p(2×2)-reconstructed Si(100) slab (initially adsorbate-free, tilted dimers) with H added at a surface density of 10.2 nm⁻², recoil ejection of H from the surface, 1.18 nm² slab at 0 K, outermost H launched along the outward normal, 1 bond to substrate Si
functional: HSE06 on r2SCAN geometries
remark: the same calculation in r2SCAN missed its lab check on differences between elements' cohesive energies
frozen-atom removal energy (to take neutral H far away with every atom frozen): 3.48 eV

chlorinated monoclinic HfO2(-111), with 2.3 terminal Cl and 6.9 bridging Cl per nm², recoil ejection of HfCl from the surface, kick along the outward normal to the group HfCl as a whole, which has 5 Hf-O and 1 Hf-Cl bonds to the surface and whose Hf lies 2.30 Å below the highest atom, 1.31 nm² cell at 0 K
functional: HSE06 on r2SCAN geometries
remark: not checked against measurements
frozen-atom removal energy (to take neutral HfCl far away with every atom frozen): 19.48 eV

initially clean Mo(110) surface with H at a coverage of 7.2 × 10¹⁴ cm⁻², recoil ejection of Mo from the surface, outward normal kick, Mo site with 10 Mo-Mo and 2 Mo-H bonds to the surface, 1.11 Å down from the uppermost atom, 0.84 nm² surface cell at 0 K
functional: r2SCAN+rVV10 on r2SCAN geometries
remark: the same calculation in r2SCAN missed its lab check on differences between elements' cohesive energies
frozen-atom removal energy (to take neutral Mo far away with every atom frozen): 7.99 eV

monolayer of MoS2, then modified (S replaced by O: 8.6 per nm²), recoil ejection of MoO from the surface, kick along the outward normal to the group MoO as a whole with ligands that it shared with its neighbours, which has 3 Mo-S, 2 Mo-O and 2 O-Mo bonds to the surface and whose Mo lies 1.63 Å below the highest atom, 1.40 nm² cell at 0 K
functional: r²SCAN
remark: not checked against measurements
frozen-atom removal energy (to take neutral MoO far away with every atom frozen): 14.42 eV